Calculated properties

- Cu₂MgSnTe₄ (space group I4̄2m), temperature: 300: Boltzmann equation in PET-MAD, on a structure that the potential relaxed and DFT didn't wave-like tunneling fraction of κL at room temperature from the Boltzmann transport equation with a machine learning potential 0.88 %, fraction of the scattering of heat-carrying phonons arising from four-phonon (4ph) processes at room temperature in a Boltzmann transport calculation with a machine learning interatomic potential (MLIP) 18.1 %, phonon mean free path at 50% cumulative lattice thermal conductivity at room temperature (BTE, machine-learning potential) 115.2 nm, κ_lat (a axis, 300 K, MLIP-BTE) 7.46 W/(m K), lattice contribution to the thermal conductivity along b at room temperature (Boltzmann transport, ML interatomic potential) 7.46 W/(m K), MLIP-based BTE lattice thermal conductivity along c at room temperature 6.20 W/(m K)
- Zr₂AlSi₂ (space group Immm), (011) face: r2SCAN surface energy σ 1.51 J/m2
- Fe7Co4Ga (space group C2/m): r2SCAN crystallographic density Dx 8.32 g/cm3, decomposition energy (negative if stable) 21 meV atom⁻¹, cohesion energy 4.70 eV atom⁻¹, density of states at the Fermi energy 0.30 per eV per atom
- KAgCO3 (space group Ibca), (001) surface: r2SCAN ionization potential 4.56 eV
- α-NaVO₃ (space group C2/c): r2SCAN energy gain on self-trapping of an excess electron 0.69 eV, electron polaron level below the CBM 1.61 eV
- CdZnS₂ (space group P4̄m2): QSGW with the vertex quasiparticle band gap from QSGW including vertex corrections 3.00 eV, smallest direct gap in vertex-corrected quasiparticle self-consistent GW 3.00 eV
- BiGaTeO₆ (space group P312), (0001) face: band alignment (HSE06, as a correction to r2SCAN) HSE06 conduction band offset relative to cubic SiC 2.16 eV, HSE06 valence band offset (hole barrier) from cubic SiC -0.76 eV, lower of the HSE06 electron and hole injection barriers from cubic SiC at the lowest-energy surface -0.76 eV
- antiperovskite Y₃InC, (210) face: r2SCAN workfunction 3.00 eV
- BiIn₂GaS₆ (space group P2₁/m): r2SCAN+rVV10 crystallographic density Dx 4.99 g/cm3, decomposition energy (negative if stable) -3 meV atom⁻¹, cohesion energy 3.65 eV atom⁻¹
- Ca₂Mo₃O₈ (space group P1̄): r2SCAN+U (remark: the magnetic order is undecided) magnetic moment per atom 0.15 Bohr magnetons per atom
- Y₃Rh (space group Pnma): r2SCAN magnetic moment per atom 0.13 Bohr magnetons per atom
- Zr5Sn3S (space group P63/mcm), (10-12) surface: r2SCAN workfunction 3.53 eV
- α-Ti (space group P63/mmc), (10-11) surface: r2SCAN ΔE_ads of undissociated H₂O at the r²SCAN level -1.01 eV
- Hf5IrAl2 (space group I4/mcm): r2SCAN compression modulus 122 GPa
- NdAg3Te3 (space group R-3): r2SCAN+rVV10 (remark: 4f moments left out) magnetic moment per atom 0.00 Bohr magnetons per atom
- Sr₁₆Cu₇WO₂₈ (space group P1): r2SCAN+U (remark: the magnetic order is undecided) site magnetic moment (max.) 0.62 μ_B, saturation magnetic polarisation Js 0.02 T, energy of the lowest non-ferromagnetic order relative to the ferromagnetic state -7 meV per magnetic atom
- CuCd₂AlTe₄ (space group I4̄2m): r2SCAN atomic volume 31.1 Å³/atom
- Sr₂CuSn₆ (space group Amm2): r2SCAN atomic volume 28.4 Å³/atom
- Tl₅Al₃Se₈ (space group P4̄2m): r2SCAN+rVV10 shear modulus G 17 GPa, Young's modulus 43 GPa
- zircon-type ScVO4 (space group I41/amd), gap: G0W0, wavelength: 589, thickness: 500: r2SCAN with independent particles and G0W0's gap, at long wavelengths zero-frequency IPA refractive index n(0) 2.11, static birefringence Δn (IPA) 0.157
- LuPdGa (space group Pnma), V_Ga⁰: r2SCAN net moment change per monovacancy (ΔM_vac) 0.00 μ_B
- BaMn(PO4)F2 (space group P21/c), (010) surface: r2SCAN+U surface energy σ 0.74 J/m2
- Cs2Sr3Cl8 (space group C2/m): r2SCAN+rVV10 atomic volume 38.8 Å³/atom
- Y8Al7RhO24 (space group P-1): r2SCAN0 formation energy -3.56 eV atom⁻¹
- Na₃CuO₂ (space group P4₂/mnm), V_O⁰: r2SCAN net moment change per monovacancy (ΔM_vac) 0.00 μ_B
- TaSb₃O₇ (space group C222₁): a search for surface states (r2SCAN) (remark: the crystal distorts in a learned potential) computed energy depth to which empty surface states extend into the bandgap 0.00 eV, computed energy by which filled surface states extend into the bandgap 0.00 eV, computed total extent of surface states into the band gap 0.00 eV
- Mg₂ZnAs₂ (space group Ibca): HSE06 computed minimum direct band gap 1.70 eV, computed electronic band gap Eg with SOC included 1.62 eV
- pyrochlore Sm₂Zr₂O₇: HSE06 (remark: 4f levels left out) computed minimum direct band gap 4.88 eV
- chalcopyrite ZnSiAs2 (space group I-42d), (102) surface: r2SCAN+rVV10 surface energy σ 0.95 J/m2
- MgCdSn₂P₄ (space group I4̄): r2SCAN clamped-ion permittivity ε∞ computed with the r2SCAN functional 9.22
- Li₂CuW₂O₈ (space group P1̄): r2SCAN+U magnetic moment per atom 0.00 Bohr magnetons per atom
- In₁₆As₁₅P (space group I4̄3m): r2SCAN+rVV10 magnetic moment per atom 0.00 Bohr magnetons per atom